Computed values

beta-trisilicon tetranitride, C_Si–O_N center, charge 0, spin 1/2, on the N site with 3 Si at a mean 1.73 Å, about Cs symmetry, nucleus: N with 1 C at 1.46 Å and 2 Si at 1.76 to 1.78 Å, 1.46 Å from the atom with the most spin, mean of 2 alike / PBEsol on HSE06 geometries (remark: the sign means little, as η is near 1) / quadrupolar coupling constant C_Q for nitrogen-14: -3.26 MHz